Computed values

Compound  Space group  Method  Result
BrIInRb  P4/mmm  r2SCAN+rVV10  number of electrons in occupied 4p states per Rb atom 6.0; band center ε_4p − E_VBM of occupied Rb states -10.72 eV; number of electrons in occupied 5s states per In atom 1.9; band center ε_5s − E_VBM of occupied In states -3.18 eV; number of electrons in occupied 5p states per In atom 0.9; number of electrons in occupied 5p states per I atom 5.5
Cu5Ge2  Cmcm  r²SCAN  ħω_p 7.24 eV; √⟨v_F²⟩ 9.03 ×10⁵ m/s; ρ_0λ product 8.73 ×10⁻¹⁶ Ω m²; lowest Drude plasma frequency 5.92 eV; largest intraband plasma frequency 7.98 eV; figure of merit ρλ along the optimal transport axis 7.29 ×10⁻¹⁶ Ω m²